Computed values

Si–H bond oxidation in SiH(OH)$_2$-H by aqueous peracetic acid (PAA), explicit solvation by 3 extra waters, 1 molar etchant, oxidation in more than one elementary step; ωB97M-V/SMD//B3LYP-D4 (remark: this method missed its lab check; in ωB97M-V/SMD it lies below a neighboring minimum, so is no barrier from that side); ΔG(TS2, 2 H transfers) vs. separated reactants at 25 °C: 61.7 kJ mol⁻¹
breaking of the Si-Ge bond in a cluster model of SiGe, SiH$_2$F-GeH$_3$, on reaction with F⁻ in the aqueous phase, extra explicit waters: 3, etchant: 1 M, mechanism: associative; r²SCAN-D4/SMD//B3LYP-D4 (remark: this method missed its lab check); free energy of the second transition state (Si–Ge bond breaking) relative to the isolated reactants at 25 °C: 33.2 kJ mol⁻¹; relative free energy of the bond-cleaved second intermediate bearing a new group on its center (25 °C, sum of isolated reactants set to zero): 31.5 kJ mol⁻¹
H$_2$SO$_4$-promoted Si–N hydrolysis of the silicon nitride model cluster Si(NH$_2$)$_3$-N(SiH$_3$)$_2$ in water, 3 extra explicit H2O, [preassociated etchant] = 1 M, associative mechanism; PBE0-D3(BJ)/SMD//B3LYP-D4 (remark: this method missed its lab check; in ωB97M-V/SMD it lies below a neighboring minimum, so is no barrier from that side); ΔG(separated reactants → TS2) at 25 °C (H transfer): -52.9 kJ mol⁻¹
the aqueous cleavage of the Si-O bond of Si(GeH3)3-OH (a cluster model of SiGe) by HF2⁻, 3 further explicit waters, etchant at 1 mol/L, associative path; PBE0-D3(BJ)/SMD//B3LYP-D4 (remark: this method missed its lab check; in ωB97M-V/SMD it lies below a neighboring minimum, so is no barrier from that side); ΔG(TS2, Si–O cleavage + H transfer) vs. separated reactants at 25 °C: 44.8 kJ mol⁻¹
Si–O bond cleavage in the low-k organosilicate cluster model Si(OSiH$_3$)(CH$_3$)$_2$–OSiH$_3$ by HF with H$_3$PO$_4$ in aqueous solution, 3 extra explicit H2O, [preassociated etchant] = 1 M, associative mechanism; ωB97M-V/C-PCM//B3LYP-D4 (remark: this method missed its lab check; in ωB97M-V/SMD it lies below a neighboring minimum, so is no barrier from that side); ΔG(TS2, Si–O cleavage + H transfer) vs. separated reactants at 25 °C: 89.9 kJ mol⁻¹
scission of the Ge–O linkage in Ge(GeH$_3$)(OH)$_2$–OGeH$_3$ (cluster representing the native oxide on Ge) by H$_3$PO$_4$ in water, extra explicit waters: 3, etchant: 1 M, mechanism: associative; LC-ωPBE-D3(BJ)/SMD//B3LYP-D4 (remark: this method missed its lab check; no saddle was found, so a constrained structure stands in for it); free energy of the second transition state (Ge–O bond breaking) relative to the isolated reactants at 25 °C: 28.3 kJ mol⁻¹
HF-induced Si-Cl cleavage in Si(SiH$_3$)$_3$-Cl (halogen-etched Si cluster model, aqueous), 1 explicit waters beyond the reactants, c(etchant) = 1 mol/L, associative; DLPNO-CCSD(T)/CBS//B3LYP-D4 plus ωB97M-V/SMD solvation (remark: this method missed its lab check; no saddle was found, so a constrained structure stands in for it; in ωB97M-V/SMD it lies below a neighboring minimum, so is no barrier from that side); free energy of the second transition state (Si–Cl bond breaking) relative to the isolated reactants at 25 °C: 55.4 kJ mol⁻¹
aqueous GeH(SiH$_3$)$_2$-OH + HCl reaction (Ge–O cleavage, SiGe cluster model), 3 extra explicit H2O, [preassociated etchant] = 1 M, associative mechanism; ωB97M-V/C-PCM//B3LYP-D4 (remark: this method missed its lab check; no saddle was found, so a constrained structure stands in for it); free energy of the second transition state (Ge–O bond breaking) relative to the isolated reactants at 25 °C: -9.1 kJ mol⁻¹
OH⁻/N(CH$_3$)$_4$⁺ etching of the Si-H bond of SiH$_3$-H in water, 3 extra explicit H2O, [preassociated etchant] = 1 M, associative mechanism; r²SCAN-D4/SMD//B3LYP-D4 (remark: this method missed its lab check; no saddle was found, so a constrained structure stands in for it); free energy of the second transition state (Si–H bond breaking) relative to the isolated reactants at 25 °C: 46.9 kJ mol⁻¹
reaction of H$_3$PO$_4$ with the Si(OH)$_2$O(SiH$_2$O) ring (a cluster representing strained SiO$_2$) in water that breaks the Si–O bond of Si(OH)$_2$-O, extra explicit waters: 3, etchant: 1 M, mechanism: associative; r²SCAN-D4/SMD//B3LYP-D4 (remark: this method missed its lab check; no saddle was found, so a constrained structure stands in for it); Gibbs free energy of TS2 (Si–O bond cleavage with 3 H transfers) relative to the separated reactants at 25 °C: 0.9 kJ mol⁻¹
cleavage of the Si–Ge bond by aqueous OH⁻ in the Si(GeH$_3$)(OH)$_2$-GeH$_3$ cluster model of SiGe, extra explicit waters: 2, etchant: 1 M, mechanism: associative; ωB97M-V/SMD//B3LYP-D4 (remark: this method missed its lab check; in ωB97M-V/SMD it lies below a neighboring minimum, so is no barrier from that side); free energy of the second transition state (Si–Ge bond breaking) relative to the isolated reactants at 25 °C: -14.3 kJ mol⁻¹
attack of the F⁻ ion on SiH(SiH$_3$)$_2$–Br (a cluster mimicking halogen-etched silicon) with Si–Br bond cleavage under aqueous conditions, extra explicit waters: 3, etchant: 1 M, mechanism: associative; PBE0-D3(BJ)/SMD//B3LYP-D4 (remark: this method missed its lab check; no saddle was found, so a constrained structure stands in for it); free energy of the second transition state (Si–Br bond breaking) relative to the isolated reactants at 25 °C: -31.7 kJ mol⁻¹
the aqueous cleavage of the Si-N bond of SiF3-NHSiF3 (a cluster model of silicon nitride) by HF2⁻, 3 further explicit waters, etchant at 1 mol/L, associative path; ωB97M-V/SMD//B3LYP-D4 (remark: this method missed its lab check; in ωB97M-V/SMD it lies below a neighboring minimum, so is no barrier from that side); ΔG(TS2, 2 H transfers) vs. separated reactants at 25 °C: -21.3 kJ mol⁻¹
aqueous scission of the Si-Si bond in SiF$_2$-Si by HF$_2$⁻ together with NH$_4$⁺ on the edge of a 10-atom silicon cage terminated with H, a cluster model of Si (100), 3 extra explicit H2O, [preassociated etchant] = 1 M, associative mechanism; LC-ωPBE-D3(BJ)/SMD//B3LYP-D4 (remark: this method missed its lab check; no saddle was found, so a constrained structure stands in for it); ΔG(separated reactants → TS2) for Si–Si bond cleavage at 25 °C: 75.7 kJ mol⁻¹
SiH(GeH$_3$)(OH)-H + HO$_2$⁻ reaction (Si-H oxidation in water, cluster model of SiGe), explicit solvation by 3 extra waters, 1 molar etchant, oxidation in more than one elementary step; ωB97M-V/SMD//B3LYP-D4 (remark: this method missed its lab check; probably too high, as this functional overestimates saddles with a long O-O bond); second transition-state free energy at 25 °C for oxygen–hydrogen bond formation with hydrogen transfer and cleavage of the Si–H and O–O bonds, referenced to infinitely separated reactants: 52.3 kJ mol⁻¹
acidic Ge–O hydrolysis (cluster: Ge(OGeH$_3$)(OH)$_2$-OGeH$_3$, model for: GeO$_2$, etchant: aq. H$_3$O⁺), extra explicit waters: 3, etchant: 1 M, mechanism: associative; LC-ωPBE-D3(BJ)/SMD//B3LYP-D4 (remark: this method missed its lab check; in ωB97M-V/SMD it lies below a neighboring minimum, so is no barrier from that side; probably too high, as the hydronium must stay beside the bond); ΔG(separated reactants → TS2) at 25 °C (H transfer): 47.2 kJ mol⁻¹